Simulation summary

When a Ga_Mg center in MgO (magnesium oxide) is calculated with r²SCAN, the Q_Bader(Ga), q = +1 is 1.94 e.
When the reaction Si-O + HBr → Si-Br + H-O of one molecule with one Si-O bond in a-Si2N2O (one bond chosen as representative, 1.6 Å long, coordination 3 O + 1 N at the attacked Si and 2 Si at the leaving O, angle at that O 145°) is calculated with PBE0-D3(BJ) on r2SCAN+rVV10 geometries (remark: a learned potential made the glass), the calculated zone-centre energy gap of the cell prior to the molecule's arrival is 4.96 eV and the calculated band gap Eg of the simulation cell (Γ point, pre-reactive complex) is 4.91 eV.
When the gas-phase reaction SnCl3(OtBu) → SnCl3(OH) + Me2C=CH2 is calculated with PBE0-D3(BJ) (remark: not checked against measurements), the ΔrH(298 K) is 71.8 kJ mol⁻¹ and the reaction entropy at 298 K and 1 bar is 197 J/(mol K).
When an O atom (bonded to 1 In, 1 Ga and 1 Zn; 2.56 Å from the defect) at an O vacancy holding one H (charge -1; as H on metal; the missing O was bonded to 1 In and 3 Ga; nearest metals Ga at 1.8 Å, Ga at 2.2 Å, In at 2.2 Å, Ga at 2.4 Å and Ga at 3.0 Å) in amorphous In-Ga-Zn-O (In:Ga:Zn = 1:3:2) is calculated with LAK on r2SCAN geometries (remark: such values missed their lab check; a learned potential made the glass; metals trap two of the electrons, and in HSE06 such forms are almost never as stable as charge +1; includes a lasting rearrangement of the glass), the C_Q (e²qQ/h) of ¹⁷O is 3.64 MHz.
We ran r2SCAN+rVV10 on the 8-formula-unit SrTiO3 perovskite supercell with 7 Zr substituted for Ti (one SQS supercell, lattice and ions fully relaxed) (remark: not checked against measurements) and found that its E_form from 0.125 perovskite-type SrTiO3 and 0.875 perovskite-type SrZrO3 is 44.2 meV per formula unit.
We ran PBEsol ΔSCF on r2SCAN geometries on an O_N center in cubic BN [#216] (charge -1, atom: N with 3 B at 1.48 to 1.49 Å, 5.4 Å from the defect) (remark: such values missed their lab check) and found that its change in nitrogen 1s binding energy from its perfect-crystal value is -2.53 eV.
We ran PBEsol + dilute-defect thermodynamics on an Au_Al center in monoclinic intermetallic AuAl [#11] (the 2e Al site whose nearest neighbor is Au at 2.61 Å, cell with β = 92°) (remark: not checked against measurements) and found that its low-T effective defect formation energy, E_f^eff, for the on-stoichiometry crystal is 0.95 eV.
We ran r2SCAN on r2SCAN+rVV10 geometries on the reaction Si-CH3 + HF → Si-F + CH4 of one molecule with one Si-CH3 bond in organosilicate glass (SiCOH) with one methyl group to each Si (modelled as Si22C22O33H66) (at one 1.84 Å bond picked as typical, with the attacked Si bonded to 3 O and 1 C, and the leaving C to 3 H and 1 Si at angles of 110°, 111° and 113° to the bond) (remark: barely checked against measurements; the glass is a bond-switching model; probably about 0.2 eV too low, to judge by coupled cluster on molecules) and found that its energy of the transition state with respect to the separated reactants (free molecule and glass) is 1.55 eV and its ETS − E(lowest state of the molecule beside the bond) is 1.97 eV.
When single W adatom on a free-standing pristine 1T-HfSe2 monolayer (at the saddle point for penetration through the sheet) is calculated with r2SCAN+rVV10, the deformation energy of the sheet is 4.59 eV.
When the gas-phase electron–HfBr4 collision process yielding the HfBr3⁺ fragment ion, a neutral Br atom and 2 free electrons is calculated with CCSD(T)//ωB97X-D3(BJ) (remark: not checked against measurements), the Eth (thermochemical, 0 K) is 12.10 eV.
We ran RPBE on In-substituted Ru(0001) with 25% In in the first atomic layer (remark: the added element's arrangement is assumed) and found that its WF is 4.4 eV.
When solid Al(C14H28NSi3)(Et)2 (C14H28NSi3 has SMILES C[Si](C)(C)[C-]([Si](C)(C)C)[Si](C)(C)c1ccccn1) (P-1 molecular crystal with 2 formula units in the primitive unit cell) is calculated with rev-vdW-DF2, the ⟨Al–N⟩ is 2.012 Å, the ⟨Al–C⟩ is 2.022 Å, the minimum intermolecular C–H distance is 2.69 Å, the shortest H···H contact between neighboring molecules is 2.19 Å and the shortest C···C contact between neighboring molecules is 3.60 Å.